Simulation summary

formula	theory	remark	shortest bond from adsorbate Ti to surface Ti [angstrom]	d<sub>min</sub>(Ti–Si), adsorbate Ti to surface Si [angstrom]	d<sub>min</sub>(N–Ti), adsorbate N to surface Ti [angstrom]	d<sub>min</sub>(Cl–Ti), adsorbate Cl to surface Ti [angstrom]	d(Ti–N) in the adsorbate [angstrom]	d(C–N) in the adsorbate [angstrom]
Ti(N(CH<sub>3</sub>)<sub>2</sub>)Cl<sub>2</sub> adsorbed on a (0001)-oriented Ti<sub>5</sub>Si<sub>3</sub> substrate with a mixed Si/Ti terminating layer	rev-vdW-DF2	the program warned about an electronic state	2.66	2.75	2.15	2.46	2.11	1.49